{"compound": "AuScBa", "space_group": "P4/nmm", "system": "(100) surface plane, 9.6 Å thick layer", "method": "r²SCAN", "mean nearest-neighbor separation [Å]": 2.876, "slab thickness between the outermost nuclei [Å]": 7.765, "smallest interatomic separation [Å]": 2.653}
{"compound": "ZnMgS₂", "space_group": "Pnma", "system": "(010) surface plane, 9.1 Å thick layer", "method": "PBEsol", "E_surf [J/m^2]": 0.69}
{"compound": "TiMn₂S₄", "space_group": "Cm", "method": "GAM", "remark": "doubtful: it includes the strain energy of another functional's geometry", "ΔHf [eV atom⁻¹]": -0.33}
{"compound": "NiBa₂O₄", "space_group": "I4/mmm", "method": "HSE06", "ΔHf [eV atom⁻¹]": -1.84}
{"compound": "Cu₃AsS₄", "space_group": "P-43m", "method": "vdW-DF3-opt2", "N(E) within ~0.4 eV of EF [states/eV per atom]": 0.376}
{"compound": "Co3Si", "space_group": "Cmcm", "system": "(010) surface, 11.0 Å film", "method": "BEEF-vdW", "magnetic moment per atom [Bohr magnetons per atom]": 0.81}
{"compound": "SnZr₂", "space_group": "Pnma", "system": "(001) surface plane, 18.2 Å thick layer", "method": "r²SCAN", "mean nearest-neighbor separation [Å]": 2.985, "slab thickness between the outermost nuclei [Å]": 16.89, "smallest interatomic separation [Å]": 2.894}
{"compound": "CaSn2O4", "space_group": "Imma", "method": "r²SCAN", "unit-cell edge length a [Å]": 6.242, "b [Å]": 7.549, "lattice constant c [Å]": 9.138}